First-principles data

La2O2(TeO3) [P-1] was studied in GGA-PBE, where its net magnetic moment μ equals 0.00 μB/atom.